DFT results

With PBE, we obtain for the (110) face of AgNi (space group No. 221) (8.5 Å thick film) a workfunction of 4.49 eV.
Calculations on a Se-on-S substitution in vysotskite (palladium sulfide) (1 out of 16) with revTPSS (remark: doubtful: it includes the strain energy of another functional's geometry) yield a ΔE$_{sub}$ of 0.16 eV.
Calculations on In3Al3P4As2 (space group Cm) with MACE-MPA-0+D3(BJ) (machine-learned potential) yield a volume of 23.7 Å3/atom.
With PBE+D3(BJ), we obtain for a two-dimensional (2D) nanosheet of SnHfS$_{2}$Se$_{2}$ (space group No. 10) (3-layer stack) a mean nearest-neighbour distance of 2.610 Å, a thickness between the outermost atoms of 15.15 Å and a mean layer spacing of 5.958 Å.